Calculated properties

formula, symmetry, functional, remark, E_pl of the lowest plasmon mode (best-conducting or average polarization) [eV]
Sc5Se4S2, C2/m, "r2SCAN, for the best-conducting or the mean polarisation", -, 1.80
Al14Zn3Ta2Ge, R-3m, "r2SCAN, for the best-conducting or the mean polarisation", -, 16.52
Pt3La8Te5, R-3m, "r2SCAN, for the best-conducting or the mean polarisation", above a zero of ε1 at 1.22 eV that is too damped to count, 12.90
ZnPr2Sb4, P-4m2, "r2SCAN, for the best-conducting or the mean polarisation", above a zero of ε1 at 1.54 eV that is too damped to count, 14.41
TaTi3Mg8CO7N4, P3m1, "r2SCAN, for the best-conducting or the mean polarisation", -, 1.83
Ta4InBa3O12, Im-3m, "r2SCAN, for the best-conducting or the mean polarisation", -, 1.95
Lu5Zr2TiN8, R-3m, "r2SCAN, for the best-conducting or the mean polarisation", -, 1.87
TiZr2Sc5N8, R-3m, "r2SCAN, for the best-conducting or the mean polarisation", -, 1.97